Q: What does a mean-field microkinetic model on rev-vdW-DF2 (worse than guessing on published processes) give for thermal ALD of Ni2Si on Ni-terminated δ-Ni2Si(100) (axes b < a < c) from Ni(EtCp)2, then SiH4, then H2 (doses: 10 Pa for 2 s then 100 Pa for 10 s then 100 Pa for 10 s, with 5 s purges) (remark: this model missed its lab check; growth from the precursor alone may be false; the model has no sink for the precursor's carbon, so any that stays limits growth; saturation is unsure, as dense layers rebuild the surface; by-products leave only because the model's crowding weakens their binding; unlimited, CVD-like growth from an endless supply of gas, off the film's composition, with solid C favoured)?
A: The net Ni deposition per ALD cycle at 200 °C is 0.34 atoms/nm² and the net Si deposition per ALD cycle at 200 °C is 0.69 atoms/nm².

Q: What does transition-state theory on r2SCAN+rVV10 give for bis(ethylcyclopentadienyl)ruthenium adsorbed on a full inhibitor layer of bis(dimethylamino)dimethylsilane (bound by SiMe2(NMe2)2 → SiC6H17N2* + ½ H2; 2.0 per nm²) on bare molybdenum(110) (1.54 nm² cell) (remark: not checked against measurements; with estimated vibrations)?
A: The Arrhenius activation energy for molecular desorption (250 °C) is 0.68 eV, the log10 of the desorption prefactor of the molecularly adsorbed species in s⁻¹ at 250 °C is 18.2, the common logarithm of k_des in s⁻¹ for the molecularly adsorbed species leaving intact at 150 °C is 10.2, the common logarithm of k_des in s⁻¹ for the molecularly adsorbed species leaving intact at 250 °C is 11.7 and the common logarithm of k_des in s⁻¹ for the molecularly adsorbed species leaving intact at 350 °C is 12.8.

Q: What does r2SCAN+rVV10 give for polar orthorhombic (Pca21) Hf0.5Zr0.5O2 ((001) film at +1% biaxial strain, one quasi-random Hf16Zr16O64 cell)?
A: The cell volume divided by the number of cation sites is 33.96 Å³, the average polar distortion amplitude per anion, measured from the fluorite positions is 0.278 Å and the mean biaxial stress (tension positive) is 4.6 GPa.

Q: What does DFT-LDA give for Pca2₁ Hf0.5Zr0.5O2:N (3.12% anion-site substitution, 1.56% of O sites vacant for charge compensation) ((001) film at +2% biaxial strain, one quasi-random Hf16Zr16O61N2 cell) (remark: not checked against measurements)?
A: The a-axis lattice parameter is 5.298 Å, the b-axis lattice parameter is 5.099 Å and the lattice parameter c is 4.968 Å.

Task: estimate the transition-state theory on optB88-vdW//r2SCAN+rVV10 result for the reaction [C4H9O3P]H* + Hf(NMe2)4 → [C4H9O3P]Hf(NMe2)3* + HNMe2 (Hf(NMe2)4 = tetrakis(dimethylamido)hafnium) at a full inhibitor layer of butylphosphonic acid (bound by BuPO3H2 + OH* → PC4H10O3* + H2O; 0.7 per nm²) on methylated amorphous SiO2 with 2.8 Si-CH3/nm² and 1.4 OH/nm² (model of SiOCH) (1.45 nm² cell, gas at 10 Pa) (remark: not checked against measurements; from a constrained structure, not a true saddle; one patch of a glass that a learned potential made; the slab may have a lower form; with estimated vibrations).
Answer: log10 of the forward rate constant from the adsorbed state (s⁻¹) at 250 °C 12.0, lg(k_rev/s⁻¹), T = 250 °C -2.1 and log10 of the fraction of impinging molecules that react at 250 °C 0.0

Q: What does r2SCAN+rVV10 on rescaled rev-vdW-DF2 geometries give for W in place of one Nb atom 2.2 Å below the Nb(110) surface (remark: the same calculation in rev-vdW-DF2 missed its lab check on pure metals)?
A: The W_Nb defect formation energy with chemical potentials from solid W and solid Nb is -0.07 eV and the energy of the impurity at this site relative to the same kind of site 4.6 Å deep (negative means more stable here) is 0.04 eV.

Task: estimate the optB88-vdW//r2SCAN+rVV10 result for tetrakis(dimethylamido)hafnium adsorbed on a full inhibitor layer of acetylacetone (enol) (bound by Hacac + OH* → C5H7O2* + H2O; 3.6 per nm²) on amorphous Al2O3 with 7.2 OH per nm² (1.11 nm² cell) (remark: not checked against measurements; includes a rearrangement of the surface; one patch of a glass that a learned potential made; the slab has a lower form).
Answer: molecular adsorption energy (negative if bound) -0.94 eV

Q: What does r2SCAN meta-GGA give for Rh (Fm-3m) (in shear on (001) along [100], other stresses relaxed)?
A: The volumetric strain at a shear strain of 15.8% is 2.1 % and the volumetric strain at a shear strain of 17.5% is 2.5 %.

Q: What does r2SCAN meta-GGA give for a Ga atom (bonded to 4 O at 1.83 to 1.91 Å) (the higher in coupling of 2 such) in InGaZnO4 (amorphous, quench rate = 270 K/ps) (defect-free, quenched sample 7) (remark: such values missed their lab check; a learned potential made the glass)?
A: The NQCC C_Q for Ga-71 is 20.1 MHz and the quadrupolar asymmetry parameter ηQ is 0.65.

Task: estimate the ωB97M-V without VV10//ωB97X-D3(BJ) result for gaseous SOF4 (name: thionyl tetrafluoride) (remark: not checked against measurements).
Answer: isotropic static electronic polarizability 4.49 Å³

Task: estimate the LAK + Landauer transport result for the (21-32) boundary between twin-related grains of close-packed hexagonal Re (remark: the same calculation in r2SCAN missed its lab check).
Answer: resistance–area product (RA) 1.40 fΩ m², average electron reflection coefficient 60.5 % and ballistic Landauer conductance per unit area 0.4320 ×10¹⁵ S/m²

Task: estimate the CCSD(T)//ωB97X-D3(BJ) result for the gas-phase reaction e + PH2F → PHF + H⁺ + 2e (remark: not checked against measurements).
Answer: 0 K thermochemical limit for the reaction 16.92 eV

Task: estimate the harmonic transition-state theory on rev-vdW-DF2 result for the reaction Ir(EtCp)(cod)* → Ir(cod)* + (EtCp)* on Ir(111) precovered with 0.6 (EtCp) per nm² (1.61 nm² cell, cod: 1,5-cyclooctadiene) (remark: this method missed its lab check on clean surfaces' barriers; a lower path, on which other bonds change too, may exist; the saddle is mainly another motion than the bond's breaking; may be too fast, as any rise to the separated fragments isn't counted).
Answer: log10(kf/s⁻¹) at 200 °C 0.9, log10(kf/s⁻¹) at 300 °C 3.0 and log10(kf/s⁻¹) at 400 °C 4.6

Q: What does transition-state theory on r2SCAN+rVV10 give for the reaction Ta(NMe2)5 → Ta(NMe2)4* + NMe2* (Ta(NMe2)5 = pentakis(dimethylamido)tantalum) at a full inhibitor layer of butanethiol (bound by BuSH → C4H9S* + ½ H2; 5.7 per nm²) on bare ruthenium(0001) (1.57 nm² cell, gas at 10 Pa) (remark: not checked against measurements; a surface atom is drawn up, over an unknown barrier; from a constrained structure, not a true saddle; the top may be a constrained point on the way into the layer; with estimated vibrations)?
A: The log10 of the frequency factor for reaction of the adsorbed molecule in s⁻¹ at 250 °C is 9.6 and the log10 of the forward rate constant from the adsorbed state (s⁻¹) at 250 °C is -57.6.

Q: What does PBE0-D3(BJ)/SMD//B3LYP-D4 with no outer waters give for the aqueous conversion of [Hf(C3H2O4)(H2O)6]²⁺ (square antiprismatic, singlet, ligand bound by 2 carboxyl O) to [Hf(C3H3O4)(OH)(H2O)4]²⁺ (pentagonal bipyramidal, singlet, ligand bound by 2 carboxyl O, protonated at carboxyl O) (balanced by liquid water; ligand, in any protonation state: malonate) (remark: not checked against measurements)?
A: The standard Gibbs energy change (ΔG°, 25 °C) is 2.9 kJ/mol.

Task: estimate the r2SCAN+rVV10 result for ZnEt2 adsorbed on bare monoclinic HfO2(001) (coverage 0.95 per nm², intact) (remark: not checked against measurements; the surface is metastable, as it has a lower form).
Answer: adsorbate binding energy Eb (more negative = stronger binding) -1.99 eV

Task: estimate the r2SCAN+rVV10 result for the 24-formula-unit anatase TiO2 cell containing 2 In_Ti and 1 oxygen vacancy (V_O) (lowest arrangement found, stress-free, space group Pmm2, the ideal anatase cell's axes a ≤ b) (remark: this method missed its lab check).
Answer: a-axis soft-mode frequency 60 cm^-1, soft-mode frequency along the b axis 249 cm^-1, ω_soft (E ∥ c) 311 cm^-1, soft-mode fraction of the ionic dielectric constant along a 0.16, fraction of the b-axis ionic permittivity due to the soft mode 0.50 and soft-mode fraction of the ionic dielectric tensor component ε_ion,cc 0.22

Q: What does HSE06 hybrid DFT give for ZrO2:Sb (Pca2₁, 18.8% cation-site substitution, 4.69% of O sites vacant for charge balance) (stress-free, one quasi-random Zr26Sb6O61 cell) (remark: not checked against measurements)?
A: The a-axis lattice parameter is 5.357 Å, the b-axis lattice parameter is 5.103 Å and the lattice parameter c is 5.143 Å.

Q: What does ωB97X-D3(BJ) give for gaseous Ru(CO)4(PF3) (name: tetracarbonyl(trifluorophosphine)ruthenium)?
A: The zero-point energy EZP is 1.209 eV.

Q: What does r2SCAN+rVV10 give for a free-standing (112) film of 7 cation layers cut from tetragonal (P42/nmc) Hf0.5Zr0.5O2 (indexed on a 3.6 × 3.6 × 5.2 Å cell, Hf and Zr in alternate planes, bare) (remark: not checked against measurements; the film left that phase as it relaxed, and what it became depends on the search)?
A: The effective coordination number (ECoN) of cation layer 1, counted from the surface (average of the two surfaces) is 5.2, the effective coordination number (ECoN) of cation layer 2, counted from the surface (average of the two surfaces) is 5.8, the effective coordination number (ECoN) of cation layer 3, counted from the surface (average of the two surfaces) is 6.6 and the effective coordination number (ECoN) of cation layer 4, counted from the surface (average of the two surfaces) is 6.2.

Task: estimate the r2SCAN meta-GGA result for a nearest-neighbor H_i–S_N pair in wurtzite GaN (charge 0, atom: S with 4 Ga at 2.24 to 2.35 Å, part of the defect).
Answer: net Bader charge on S in the ground state -1.02 e

Task: estimate the HSE06 (partly with r2SCAN force constants) + T-matrix and Boltzmann transport result for a Ru_Al center in zincblende AlAs (F-43m) (charge +1, no free-carrier scattering, 1e20 defects/cm³) (remark: the same calculation in r2SCAN missed its lab check on dopants that give free carriers; the defect's scattering is probably a little low).
Answer: mean defect-induced phonon scattering rate at 0.5 THz 0.017 ns⁻¹, mean defect-induced phonon scattering rate at 1 THz 0.30 ns⁻¹, mean defect-induced phonon scattering rate at 1.5 THz 2.2 ns⁻¹, mean defect-induced phonon scattering rate at 2 THz 18 ns⁻¹, mean defect-induced phonon scattering rate at 3 THz 46 ns⁻¹ and mean defect-induced phonon scattering rate at 4 THz 39 ns⁻¹

Task: estimate the r2SCAN+rVV10 result for PhSH adsorbed on β-Si3N4(0001) with 6.0 F and 6.0 NH per nm² (coverage 0.67 per nm², intact).
Answer: net QTAIM charge of the adsorbate 0.05 e and vacuum level shift upon adsorption -0.11 eV

Task: estimate the B2GP-PLYP-D3(BJ)//ωB97X-D3(BJ) result for the gas-phase dissociation HfCl4(thf) → HfCl4 + THF (thf: tetrahydrofuran) (remark: not checked against measurements).
Answer: bond strength (BDE, 0 K) 1.07 eV

Task: estimate the PBEsol on HSE06 geometries result for a nearest-neighbor Pt_Si–As_Si pair in diamond cubic Si (charge 0, spin 1/2, about Cs symmetry, nucleus: Si with 3 Si at 2.34 to 2.36 Å and 1 As at 2.38 Å, 3.88 Å from the atom with the most spin, mean of 2 alike) (remark: the isotropic part lacks core polarization).
Answer: isotropic hyperfine interaction with the ²⁹Si nucleus -10.4 MHz and axial spin-dipolar term b of the ²⁹Si A-tensor (A∥ = a_iso + 2b) -1.56 MHz

Q: What does transition-state theory on HSE06-D3(BJ)//r2SCAN+rVV10 give for MoCl5 adsorbed on a full inhibitor layer of aniline (bound by aniline + OH* → C6H6N* + H2O; 3.6 per nm²) on (0001) surface of wurtzite CoO bearing 5.7 bridging OH groups per square nanometre, representing cobalt native oxide (1.40 nm² cell, gas at 10 Pa) (remark: not checked against measurements; it binds more strongly between the inhibitors; the adsorbed precursor is ionized, so this holds only at about one per cell; with estimated vibrations)?
A: The log₁₀ of the equilibrium fractional surface coverage of the undissociated molecule at 400 °C, reactions excluded is 0.0.

Task: estimate the PBE0-D3(BJ)//ωB97X-D3(BJ) result for the gas-phase dissociation AlCl(OtBu) → AlCl + OtBu (remark: not checked against measurements).
Answer: bond strength (BDE, 0 K) 2.88 eV

Task: estimate the HSE06 + Boltzmann transport with a constant mean free path result for Ag3Sb (Pmmn) (r2SCAN structure, axes a < c < b) (remark: the same calculation in r2SCAN missed its lab check).
Answer: apparent carrier conc. n_Hall at 295 K (from magnitude of avg. RH) 1.18 ×10²² cm⁻³ and ratio of Hall mobility to mean free path (in nm) at 295 K 1.52 cm²/Vs

Task: estimate the TASK result for an O dangling bond (backed by two Al) near the interface of amorphous Al2O3 on monolayer MoS2 (1.7 Å into the amorphous Al2O3 from interface 1) (remark: one site in one model; shallow levels aren't counted).
Answer: lowest-energy charge state throughout the monolayer MoS2 gap -1 e

Q: What does one-shot HSE06 on r2SCAN+rVV10 orbitals and geometries give for an unsupported 4-cation-layer (001) slab cleaved from ferroelectric o-ZrO2 (Pca21) (polar axis c, 1×2 cell, with 1 × (O²⁻ added on the positive face and O²⁻ taken off on the negative face) per 53 Å² cell) (remark: not checked against measurements; it may have no barrier to the lower form; only metastable; the k-mesh can miss a band edge)?
A: The electron affinity of the P+ face measured from the bulk EC is 2.20 eV and the electron affinity from the bulk CBM at the negative polar surface is 3.06 eV.

Task: estimate the DFT (PBEsol) result for tetragonal P42/nmc HfO2 with Ba substituting 3.12% of the cation sites and charge-compensating vacancies on 1.56% of the O sites (clamped to the polar phase's (111) plane at +1% biaxial strain, in its own lowest orientation, one quasi-random Hf31BaO63 cell) (remark: the same calculation in r2SCAN+rVV10 missed its lab check; the tetragonal cell is distorted, and is tetragonal only on average).
Answer: energy above the polar Pca2_1 film 41.2 meV per formula unit

Task: estimate the transition-state theory on rev-vdW-DF2//r2SCAN+rVV10 result for the reaction HfCl4 → HfCl3* + Cl* on bare WC(0001), ending in W (0.88 nm² cell, gas at 10 Pa) (remark: this method missed its lab check on sticking probabilities; a higher saddle may lie on the way; a lower, reacted state exists; an upper limit; no saddle was found; the adsorbed molecule has a nearly broken bond).
Answer: log10 of the net turnover frequency in s⁻¹ at 150 °C, neglecting competing reactions 4.2, log10 of the net turnover frequency in s⁻¹ at 250 °C, neglecting competing reactions 4.1, log10 of the net turnover frequency in s⁻¹ at 350 °C, neglecting competing reactions 4.1 and log10 of the net turnover frequency in s⁻¹ at 450 °C, neglecting competing reactions 3.4